Computed values

* Ni$_2$Si (dinickel silicide) (No. 62), vacancy-assisted vanadium migration, substitutional on the Ni site, paired with a Ni vacancy, b < a < c setting: DFT (r2SCAN) (remark: not checked against measurements; activation energies built on it missed their lab check) diffusion barrier along [010] 1.78 eV, upper bound on the 3D migration barrier 1.97 eV, highest transition-state energy among the impurity hops, referenced to the ground-state impurity–vacancy complex 1.38 eV
* amorphous In2O3, In atom (bonded to 5 O; 3.72 Å from the defect) at an O vacancy (charge +2; the missing O was bonded to 3 In; nearest metals In at 2.0 Å, In at 2.1 Å, In at 2.2 Å, In at 3.4 Å and In at 3.6 Å): DFT (r2SCAN) (remark: such values missed their lab check, which had only other elements; a learned potential made the glass) QCC C_Q for In-115 -112 MHz, asymmetry parameter of the nuclear quadrupole interaction 0.89
* a shorted capacitor of polar (Pca21) Hf0.5Zr0.5O2 (001) between TaN(110) electrodes, 8 cation planes thick, ordered alloy, rock-salt TaN strained to fit the film, abrupt single-domain model, polarization counted from cubic fluorite: TASK on r2SCAN+rVV10 geometries (remark: the same calculation in r2SCAN+rVV10 missed its lab check; includes any change in the interface's bonding) switching-induced shift of the electron injection barrier (P away from minus toward the electrode) 0.84 eV
* α-Al$_2$O$_3$(0001) bearing 15.3 bridging OH per nm² (hydroxylated), reaction O-H* + O-Mg(OH)* → (O)2Mg* + H2O (condensation; following O-H* + MgCp2 → O-Mg(C5H5)* + CpH and then O-Mg(C5H5)* + H2O → O-Mg(OH)* + CpH; the grafted Mg is bonded to one O and two OH of the surface), in-plane supercell area of 1.37 nm²: rev-vdW-DF2//r2SCAN+rVV10 (remark: not checked against measurements) energy of reaction including desorption of the gaseous product 1.31 eV, reaction energy to the adsorbed products, before desorption 0.27 eV, desorption energy of the gaseous byproduct 1.04 eV
* glassy InGaZnO$_4$, O atom (neighbours Ga at 1.82 Å (which has 4 O), Ga at 1.89 Å (4 O), In at 2.12 Å (6 O); 2.58 Å from the defect) at interstitial H (charge -1; as H on metal; nearest metals Ga at 1.7 Å, Zn at 1.7 Å, Zn at 2.7 Å, Ga at 3.3 Å and Ga at 3.3 Å): HSE06 on r2SCAN geometries (remark: such values missed their lab check; a learned potential made the glass; usually not the lowest form at this charge; includes a lasting rearrangement of the glass) nuclear quadrupole coupling constant C_Q of ¹⁷O 5.31 MHz, asymmetry parameter of the nuclear quadrupole interaction 0.74
* gaseous WO3, name: tungsten trioxide: ωB97M-V//ωB97X-D3(BJ) EA_ad 3.60 eV
* interstitial H in amorphous In-Ga-Sn oxide (In:Ga:Sn = 4:1:1), 155-atom sample no. 6: r2SCAN + transition-state theory (remark: a learned potential made the glass; the activation energy is too high, to judge by measurements on In-Ga-Zn oxides) E$_a$ from an Arrhenius fit of the defect diffusivity over 100–400 °C, charge state +1 1.40 eV, common logarithm of the pre-exponential diffusion constant D₀ in cm² s⁻¹, charge state +1, 100 to 400 °C -1.1
* amorphous Ga-Zn oxide (Ga:Zn = 5:1), Ga atom (bonded to 5 O at 1.84 to 2.03 Å), defect-free, quenched sample 4: HSE06 on r2SCAN geometries (remark: such values missed their lab check; a learned potential made the glass) ⁷¹Ga NMR quadrupolar coupling parameter C_Q -8.9 MHz